Simulation summary

Ca4Y4Mn2Fe3Zr3O24 [Cc]
functional: r2SCAN
formation energy: -3.08 eV per atom

Ga1 Si5 [P-3m1, no. 164]
functional: r2SCAN
formation energy: 0.02 eV per atom